Experimentally, GaN (P63mc) has a band gap of 3.45 eV (hexagonal). With GLLB-SC, we obtain for wurtzite GaN in P63mc a calculated band gap of 3.23 eV.